compound  space group  case  method  remark  result
near-interface V_Si at the polar faces of 4H-SiC under nitrided SiO2  -  3.2 Å into the 4H-SiC from interface 1, the Si face, (0001), of 4H-SiC against nitrided SiO2, at a site bonded to 4 C  r2SCAN  one site in one model; the same calculation in HSE06 missed its lab check  Fermi level above the 4H-SiC VBM at which charge states -2 and -3 have equal formation energy 2.41 eV
2×1-reconstructed Si(100) slab with both atoms of every dimer singly Cl-terminated  -  surface Cl atom (bonded to Ti of the adsorbate; 2.8 Å above the adsorbate-free surface's top heavy atom) beside reacted TiI4 (split into ClI3Ti (with Cl from the slab, with no bond to the surface) and I (on Si)), coverage 0.85 per nm²  HSE06 ΔSCF on r²SCAN+rVV10 geometries  its lab check passed, but had no case like this; other products may be lower  Cl 2p3/2 core-level binding energy (CLBE, from the surface's pre-adsorption vacuum level, aligned to one measured peak) 204.61 eV
surface-hydroxylated m-HfO2(-111) (2.3 OH_t and 2.3 OH_br per nm²)  -  Cl atom (bonded to Ga, and to Hf of the surface; one of 2 alike) of intact adsorbed GaCl3, coverage 0.76 per nm²  r²SCAN+rVV10  -  bond distance R(Cl–Ga) 2.21 Å; chlorine–hafnium bond distance to the surface 2.77 Å; Δz above the uppermost heavy atom of the adsorbate-free surface 0.9 Å
bixbyite indium(III) oxide  -  Ga_In-O_i associate, in its lowest form at each charge  HSE06  not checked against measurements  ΔE_f (q = +2, E_F = E_VBM) at a hydrostatic volume change ΔV/V_0 = -1.5% 108 meV; ΔE_f (q = +2, E_F = E_VBM) at a hydrostatic volume change ΔV/V_0 = +1.5% -110 meV; ΔE_f at -2% biaxial strain in the (001) plane, lowest-energy defect orientation, q = +2, E_F = E_VBM -57 meV; ΔE_f at +2% biaxial strain in the (001) plane, lowest-energy defect orientation, q = +2, E_F = E_VBM -228 meV; formation energy at -1% strain under [110] uniaxial stress relative to the unstrained crystal, charge state +2, energetically most favourable orientation, Fermi level at the valence band maximum -32 meV; formation energy at +1% strain under [110] uniaxial stress relative to the unstrained crystal, charge state +2, energetically most favourable orientation, Fermi level at the valence band maximum -64 meV
IrO2/o-Hf0.5Zr0.5O2/IrO2 stack in short circuit ((001)-oriented Pca2_1 film, O-terminated (100) electrodes)  -  8 cation planes thick, ordered alloy, rutile IrO2 strained to fit the film, abrupt single-domain model, polarization counted from cubic fluorite, with 1/2 O removed and 1/2 F added for each outermost cation at its top interface, at the top electrode  RPBE on r²SCAN+rVV10 geometries  the same calculation in r2SCAN+rVV10 missed its lab check; an electrode reconstructed; includes any change in the interface's bonding  n-type Schottky barrier for P away from the electrode relative to P toward it 0.81 eV
amorphous In-Ga oxide (In:Ga = 3:1)  -  O atom (bonded to 2 In and 1 Ga; 2.80 Å from the defect) at an O vacancy holding one H (charge -1; as H on metal; the missing O was bonded to 2 In and 2 Ga; nearest metals Ga at 1.8 Å, In at 2.3 Å, In at 2.6 Å, Ga at 3.4 Å and Ga at 3.5 Å)  HSE06 on r²SCAN geometries  such values missed their lab check; a learned potential made the glass; the structure isn't a minimum in HSE06; it may ionize in a larger cell; metals trap two of the electrons, and in HSE06 such forms are almost never as stable as charge +1; includes a lasting rearrangement of the glass  ¹⁷O NMR quadrupolar coupling parameter C_Q 5.31 MHz
V_O–F pair near the Al2O3/GaN(0001) heterointerface  -  2.7 Å into the amorphous Al2O3 from interface 1, the Ga face, (0001), of GaN against Al2O3  HISS  one site in one model; includes a wider rearrangement of the stack; a lower structure may be missing; not checked against measurements  E_bind(F) (relative to the isolated atom, ε_F at the VBM of GaN, positive if exothermic) 2.08 eV; binding energy relative to an isolated F atom with the Fermi level at midgap of GaN (positive = bound) 4.11 eV
decomposition of surface-bound SiHCl3 to surface-bound SiHCl2 and Cl on Si-terminated IrSi(011) (b < a < c) bearing an F precoverage of 5.1 per nm²  -  1.57 nm² cell  RPBE//rev-vdW-DF2  the saddle has no imaginary mode on a rigid slab; the saddle is mainly another motion than the bond's breaking; the reactant is unbound in this method, so this means little  E_TS − E_IS, with the adsorbed reactant as initial state 1.61 eV
4H-silicon carbide  -  As_Si-Cl_C associate, 4H polytype, charge +1, spin 1/2, on the hexagonal site of C and the hexagonal site of Si, about Cs symmetry, nucleus: Cl with 3 Si at 2.20 to 2.45 Å, part of the defect, 2.45 Å from the atom with the most spin  r²SCAN on HSE06 geometries  -  quadrupolar coupling constant C_Q of chlorine-35 22.9 MHz; spin density integrated over the atom's Voronoi cell 0.021 electrons
Co2Si (dicobalt silicide)  Pnma, #62  randomly distributed O interstitials, 3.1 per 100 lattice sites, begun with parallel moments  PBEsol  any ferromagnetism of this host is weak, and may not be real  density of states at the Fermi level 0.77 states/(eV atom)
WSi2 (tungsten disilicide)  I4/mmm, #139  beryllium diffusing interstitially  optB86b-vdW on r²SCAN geometries  not checked against measurements  migration energy along [001] 2.67 eV; E_m (3D), upper bound 3.04 eV
non-crystalline In-Zn oxide of metal composition In:Zn = 1:3  -  O atom (bonded to 1 In and 3 Zn; 3.43 Å from the defect) at interstitial H (charge -1; as a hydroxyl; nearest metals In at 2.4 Å, In at 2.5 Å, Zn at 2.6 Å, Zn at 2.8 Å and In at 3.0 Å)  r2SCAN  not checked against measurements; a learned potential made the glass; it may ionize in a larger cell; metals trap two of the electrons, and in HSE06 such forms are almost never as stable as charge +1; without the cell's charged background, about 0.2 eV higher per unit of positive charge; with the core hole its sign may differ  initial-state contribution to the O 1s binding energy shift from the average over O atoms in the defect-free film 0.34 eV; initial-state O 1s core-level binding energy shift relative to the same atom in the defect-free structure -0.17 eV
(101) surface of α-cristobalite SiO2 with a single-silanol density of 4.9 nm⁻²  -  O atom (in HORu; bonded to H and Ru; accepting an H bond from O) of the adsorbed product of the step O-Ru(EtCp)* + H2O + H2O → O-Ru(OH)* + EtCpH + H2O (earlier: Ru(EtCp)(dmpd) binds at O-H and loses dmpd as Hdmpd; dmpd = 2,4-dimethylpentadienyl), coverage 0.61 per nm²  HSE06 ΔSCF on r²SCAN+rVV10 geometries  its lab check passed, but had no case like this; the product may have lower forms  O 1s core-level binding energy (CLBE, from the surface's pre-adsorption vacuum level, aligned to one measured peak) 537.75 eV; XPS chemical shift of O 1s from the substrate component -0.20 eV
otherwise clean InN(11-20)  -  reaction H* + H* → H2(g) (recombinative desorption) at two bonded surface atoms (In-H and N-H), 1.40 nm² cell  r²SCAN+rVV10  -  ZPE contribution to the activation energy -0.13 eV; zero-point energy correction to the reaction energy to the separated products -0.19 eV
one Ag adatom on the Ni(111) surface biaxially compressed by 1.5%  -  -  transition-state theory on RPBE  not checked against measurements; only a scale, as the barrier is under 3 kT  single-path hopping rate in the most favourable direction at 25 °C 2.3e+11 s⁻¹; single-path hopping rate in the most favourable direction at 100 °C 3.1e+11 s⁻¹; single-path hopping rate in the most favourable direction at 250 °C 4.3e+11 s⁻¹; single-path hopping rate in the most favourable direction at 400 °C 5.2e+11 s⁻¹
the reaction Al(EtCp)Cl2* → AlCl2* + (EtCp)* on Al-terminated NiAl(100)  -  -  harmonic transition-state theory on RPBE//rev-vdW-DF2  an adsorbate's ring lies on the surface, and has nearly left its metal  log10 of the forward rate coefficient in s⁻¹ at 200 °C 12.5; log10 of the forward rate coefficient in s⁻¹ at 300 °C 12.5; log10 of the forward rate coefficient in s⁻¹ at 400 °C 12.6